Simulation summary

gas-phase reaction SiCl3(OMe) → SiCl2(OMe) + Cl; PBE0-D3(BJ); BDE at 298 K 457.9 kJ/mol; molar reaction entropy Δ_rS_m at 298 K and 1 bar 150 J/(mol K)
CH3/Si(111) at 1 ML coverage (one CH3 on every topmost Si), etch step (*Si)3Si(CH3) + HF(g) → (*Si)3SiF + CH4(g) (HF replacing CH3), 1.15 nm² cell; r2SCAN+rVV10; Si-F distance at the transition state (a bond that the reaction forms) 2.35 Å; C-H distance at the transition state (a bond that the reaction forms) 1.22 Å; scissile F–H bond length in the transition structure 1.34 Å; scissile Si–C bond length in the transition structure 2.29 Å; TS imag. freq. (lower limit) 537 cm-1
AlAs, K-for-Al substitution (K_Al); DFT-HSE06 (remark: may be too deep; not converged with the cell's size); zero-phonon transition energy for electron capture by the q = 0 defect 1.22 eV; lattice relaxation energy for electron capture by the 0 charge state 0.54 eV; average phonon energy for electron capture in charge state 0 26 meV; lower bound to the Huang-Rhys S factor for electron capture at a centre in charge state 0 20.6; classical electron capture barrier ΔEb (initial charge 0) 0.22 eV; luminescence peak if a centre of charge 0 captures an electron radiatively 0.69 eV
gaseous SiBr(OMe)2, name: bromodimethoxosilicon; ωB97M-V//ωB97X-D3(BJ); Si 3p character of the excess-electron orbital in the relaxed anion 31 %; Si 3s character of the excess-electron orbital in the relaxed anion 29 %; Br 4p character of the excess-electron orbital in the relaxed anion 22 %; O 2p character of the excess-electron orbital in the relaxed anion 11 %; rms radius of the anion orbital holding the extra electron after geometry relaxation 2.0 Å
(101) surface of α-cristobalite SiO2 with 4.9 Q³ silanols per nm², reaction O-GaMe2* + H → O-GaMe(CH2)* + H2 (hydrogen abstraction by a radical; following O-H* + GaMe3 → O-GaMe2* + CH4; the grafted Ga is bonded to one O and one OH of the surface), 1.63 nm² cell; rev-vdW-DF2//r2SCAN+rVV10 (remark: not checked against measurements); activation energy from the adsorbed state 0.16 eV; E(TS) − E(separated reactants) 0.14 eV; reverse barrier (from an intermediate) 0.37 eV; maximum rise in energy from any state to a later one on the full reaction and desorption profile 0.16 eV
crystalline MgCl2 (R-3m), etch reaction MgCl2(s) + 2 Hacac(g) → Mg(acac)2(g) + 2 HCl(g); rev-vdW-DF2//r2SCAN+rVV10 (remark: only r2SCAN+rVV10 has a lab check's verdict); energy of the overall reaction per atom removed 1.35 eV
gaseous SbO2F, name: fluorodioxoantimony; binary-encounter-Bethe (BEB) theory on Hartree-Fock orbitals with an ωB97M-V threshold (remark: not checked against measurements); σ_max (total electron-impact ionization) 6.76 Å²; electron energy at the peak of the ionisation cross section 96 eV
zinc blende BP (F-43m), C at an interstitial site (C_i), charge +1, 1 unpaired electron, no free-carrier scattering, 1e20 defects/cm³; HSE06 (partly with r2SCAN force constants) + T-matrix and Boltzmann transport (remark: the same calculation in r2SCAN missed its lab check on dopants that give free carriers; leaves out scattering by the defect's spin or reorientation; from a small supercell, whose images affect the defect strongly); phonon heat conductivity at a temperature of 200 K 328 W/(m K); phonon heat conductivity at a temperature of 400 K 153 W/(m K); phonon heat conductivity at a temperature of 600 K 108 W/(m K)
H at the Σ17 (530)[001] STGB in bcc Mo, one solute atom per 0.87 nm²; DFT-PBEsol (remark: the same calculation in r2SCAN missed its lab check); segregation energy at the most stable site, relative to an interstitial site in bulk Mo (negative = favorable segregation) -0.86 eV
*Mo(NH3)I → *Mo(NH2)(HI) on β-Mo2N(001) (Mo/N termination); optB88-vdW//rev-vdW-DF2 (remark: this method puts whole depositions too far uphill); energy change of the surface reaction, each species adsorbed on its own 1.32 eV
fcc Cu Σ9 (221)[1-10] symmetrical tilt grain boundary with Zn impurity, substituting for Cu 2.2 Å from the boundary plane, one solute atom per 0.77 nm²; DFT-r2SCAN (remark: this method missed its lab check); segregation energy ΔE_seg from a bulk Cu substitutional site (negative if bound) -0.02 eV
MoSi2 (I4/mmm), Ge-for-Si substitution (Ge_Si); DFT-r2SCAN (remark: not checked against measurements); relative formation energy of Ge (most stable site = 0) under extreme Mo-rich conditions, at which a native defect forms at no energy cost 0.00 eV; relative formation energy of Ge (most stable site = 0) under extreme Si-rich conditions, at which a native defect forms at no energy cost 0.00 eV; formation energy relative to the most stable Ge site, at the midpoint of the chemical potential range 0.00 eV
5-atom Pt cluster on TiN(111) capped by 1 ML NH occupying the N sites of the following layer, unreacted with the surface; RPBE (remark: the same calculation in r2SCAN+rVV10 missed its lab check; a lower flat form between the capping groups may have been missed; a larger cell may hold a lower, longer shape; rests on an intact structure that is metastable against reacting with the surface; an idealized termination); energy of the heaped or upright form less the flat-lying form -0.55 eV
amorphous InGaZnO_x (In/Ga/Zn molar ratio 10/1/1), O atom (bonded to 4 In; 3.86 Å from the defect) at interstitial H (charge +1; as a hydroxyl; nearest metals In at 2.5 Å, In at 2.6 Å, In at 2.6 Å, In at 2.9 Å and In at 3.1 Å); LAK on r2SCAN geometries (remark: such values missed their lab check; a learned potential made the glass); C_Q (e²qQ/h) of ¹⁷O -2.77 MHz
a free-standing (001) film of 6 cation layers cut from tetragonal (P42/nmc) Hf0.5Zr0.5O2, indexed on a 3.6 × 3.6 × 5.2 Å cell, Hf and Zr in alternate planes, with 2 × (O added as a peroxide) on each face per 26 Å² cell; r2SCAN+rVV10 (remark: not checked against measurements); tensile (+) or compressive (−) surface stress along the cell's 5.06 Å axis -0.98 N/m; τ⊥ (surface stress normal to the 5.06 Å cell edge, tension positive) -0.79 N/m; magnitude of the shear component of the surface stress along the 5.06 Å axis 2.91 N/m
bare Ru(0001), reaction Hf(MeCp)2Me(OMe) → C14H19HfO* + H* (by C-H scission; Hf(MeCp)2Me(OMe) = methoxo(methyl)bis(methylcyclopentadienyl)hafnium) at a full inhibitor layer of (dimethylamino)trimethylsilane (bound by SiMe3(NMe2) → SiC5H14N* + ½ H2; 1.9 per nm²), less one molecule per cell,, 1.57 nm² cell, gas at 10 Pa; transition-state theory on r2SCAN+rVV10 (remark: not checked against measurements; an unconfirmed saddle; other bonds change too; the inhibitors move aside, over an unknown barrier; with estimated vibrations); log10(r_net / s⁻¹) per site at 150 °C, competing reactions neglected 4.1; log10(r_net / s⁻¹) per site at 250 °C, competing reactions neglected 4.1; log10(r_net / s⁻¹) per site at 350 °C, competing reactions neglected 4.0
rearranged, initially bare β-Si3N4(0001) with 2.7 N/nm² each replaced by 3 Cl, 1.50 nm² cell; r2SCAN+rVV10 (remark: a rebuilt layer, which a real surface needn't reach); mean Bader charge before the modification, lifted surface Si bonded to 3 Cl of the added atoms 3.14 e; ⟨q_Bader⟩ after modification, lifted surface Si bonded to 3 added Cl 3.06 e; average length of the intact Si–N back bonds before surface modification (lifted surface Si bonded to 3 added Cl) 1.881 Å; d_avg of uncleaved silicon–nitrogen back bonds once the surface is modified (lifted surface Si carrying 3 added Cl) 1.746 Å
*CH2C → *CHC + *H on CoSi2(111) (Si-terminated); rev-vdW-DF2 (remark: this method missed its lab check); barrier height from the adsorbed reactant to the transition state 1.04 eV
an interstitial N2 molecule in amorphous In-Ga-Zn oxide (In:Ga:Zn = 3:1:2), at a site beside a void where it rests at charge 0 as an N2 molecule, with N bonded to no metal, and N bonded to no metal, Fermi level at the conduction band minimum, against N2 gas; HSE06 (relaxed in HSE06) (remark: a learned potential made the glass; not checked against measurements; without dispersion; one site in one model); E_f (q = 0) 0.19 eV
low-density amorphous structure of InGaZnO4 at 5.53 grams per cubic centimetre, O atom (bonded to 1 In, 1 Ga and 2 Zn; to 2 Ga and 3 Zn without the defect; 2.97 Å from the defect) at interstitial H (charge +1; as a hydroxyl; nearest metals In at 2.5 Å, Zn at 2.6 Å, In at 2.6 Å, Zn at 2.7 Å and Ga at 2.9 Å); DFT-r2SCAN (remark: not checked against measurements; a learned potential made the glass; includes a lasting rearrangement of the glass; without the cell's charged background, about 0.2 eV higher per unit of positive charge; with the core hole its sign may differ); initial-state contribution to the O 1s binding energy shift from the average over O atoms in the defect-free film 0.03 eV; initial-state contribution to the O 1s binding energy shift, referenced to the same atom with no defect present 0.17 eV
gaseous bis(bis(trimethylsilyl)amido)tin (Sn(hmds)2), Sn atom (bonded to 2 N), isolated molecule; r2SCAN ΔSCF on r2SCAN+rVV10 geometries; core-level Sn 3d5/2 binding-energy shift (relative to Sn bonded to 4 C in gaseous SnMe4) 0.51 eV; initial-state part of the Sn 3d5/2 shift (relative to Sn bonded to 4 C in gaseous SnMe4) 0.87 eV; final-state (screening) part of the Sn 3d5/2 shift (relative to Sn bonded to 4 C in gaseous SnMe4) -0.36 eV
Ni in place of one Sc atom 0.2 Å below the Al/Sc-terminated Al3Sc(111) surface; rev-vdW-DF2; Δz of Ni from the topmost clean-surface atoms (positive outward) -0.67 Å; off-center displacement of Ni 0.71 Å; Ni–Al NN distance 2.40 Å; q_Bader(Ni) -1.73 e; maximum host-atom displacement Δr_max 0.18 Å
GaAs (F-43m), ordered alloy with boron at a site fraction x = 1/8 on the gallium sublattice, neutral Ga7BAs8 cell of symmetry F-43m, in shear on (111) along [11-2], other stresses relaxed; DFT-PBEsol; Cauchy shear stress τ under 1.4% shear deformation 0.54 GPa; Cauchy shear stress τ under 3.5% shear deformation 1.29 GPa; Cauchy shear stress τ under 7% shear deformation 2.39 GPa; Cauchy shear stress τ under 10.5% shear deformation 3.33 GPa; Cauchy shear stress τ under 14% shear deformation 4.07 GPa; Cauchy shear stress τ under 17.5% shear deformation 4.61 GPa
Al2O3(0001) (α phase, clean surface), ordered monolayer of the phosphonic acid C8H19O3P (R-PO(OH)2 → RPO3H* + H*, R = octyl, H* on a surface anion); BEEF-vdW on rev-vdW-DF2 geometries (remark: this kind of calculation missed its lab check; at one density or more, protons moved, so the layer isn't quite the equation's product; at one density or more, includes a rearrangement of the surface); most stable coverage by energy per molecule (among 2.56, 3.41 and 5.11) 2.56 molecules/nm²